First-principles data

Q: What does transition-state theory on HSE06-D3(BJ)//r²SCAN+rVV10 give for the ligand transfer F* + SiF2Cl2 → Cl* + SiF3Cl, which hands Cl to a top Si atom (originally bonded to 3 O and 1 F) on alpha-cristobalite SiO2 (101) surface bearing 4.9 F per square nanometre (A = 1.63 nm² per surface cell) (remark: r2SCAN+rVV10 missed its lab check on barriers)?
A: The base-10 logarithm of the forward rate per unoccupied site in s⁻¹, from the gas at 1 Torr, 150 °C is -19.9, the base-10 logarithm of the forward rate per unoccupied site in s⁻¹, from the gas at 1 Torr, 250 °C is -16.1, the base-10 logarithm of the forward rate per unoccupied site in s⁻¹, from the gas at 1 Torr, 350 °C is -13.4, the log10 of the rate constant (s⁻¹) from the adsorbed state at 150 °C is -12.6, the log10 of the rate constant (s⁻¹) from the adsorbed state at 250 °C is -8.1 and the log10 of the rate constant (s⁻¹) from the adsorbed state at 350 °C is -4.9.

Task: estimate the transition-state theory on HSE06-D3(BJ)//r²SCAN+rVV10 result for the etch step (*Ge)(*GeH)2Ge• + CH2F2(g) → (*Ge)(*GeH)2GeF + CH2F(g) (the dangling bond taking F from CH2F2) on H-Ge(110) surface with each top Ge atom singly terminated (1.36 nm² slab model) (remark: this method missed its lab check on barriers; semilocal DFT tends to lower or remove radicals' barriers).
Answer: log10 of the forward rate per vacant site (s⁻¹) from the gas at a reactant partial pressure of 1 Torr and 25 °C -18.1, log10 of the forward rate per vacant site (s⁻¹) from the gas at a reactant partial pressure of 1 Torr and 250 °C -9.0, log10 of the forward rate per vacant site (s⁻¹) from the gas at a reactant partial pressure of 1 Torr and 600 °C -3.9, log10 of the rate constant in s⁻¹ for reaction from the adsorbed state at 25 °C -10.4 and log10 of the rate constant in s⁻¹ for reaction from the adsorbed state at 250 °C -0.5